Calculated properties

crystal; case; method; remark; result
ZnEt2 adsorbed on GaN(0001), with three F for every four top Ga atoms; coverage 0.95 per nm², reacted: split into ZnC2H5 (on F) and C2H5 (on Ga), 1 Zn-C bond opened; rev-vdW-DF2//r2SCAN+rVV10; "not checked against measurements; the slab has an unscreened polarization field; other products may be lower"; adsorption energy of the reacted state relative to the gas-phase molecule (negative if exothermic) -2.80 eV
bare wurtzite ZnO(10-10); "surface Zn atom (bonded to 3 O, and to Cl of the adsorbate; 0.1 Å above the adsorbate-free surface's top heavy atom) beside reacted SiMe3Cl (split into C3H9Si (on O) and Cl (on Zn)), coverage 0.75 per nm²"; PBEsol ΔSCF on r2SCAN+rVV10 geometries; "its lab check passed, but had no case like this; its calibration, in a metal, may not carry over; other products may be lower"; Zn 2p3/2 BE (vs. E_vac of the adsorbate-free surface, one-point calibration to experiment) 1026.98 eV
grain-boundary Zr in fcc Cu (Σ7 twist, (111) plane); one solute atom per 1.16 nm²; PBEsol; the same calculation in r2SCAN missed its lab check; segregation energy at the most stable site, relative to a substitutional site in bulk Cu (negative = favorable segregation) -0.56 eV
wurtzite aluminium nitride; Zn–Hf defect pair (ZnAl–HfAl), charge 0, atom: N with 2 Al at 1.86 Å, 1 Hf at 2.00 Å and 1 Zn at 2.06 Å, 2.0 Å from the defect; r2SCAN; -; "net Bader charge on N in the ground state -2.03 e; change in N Bader charge relative to the perfect crystal 0.38 e"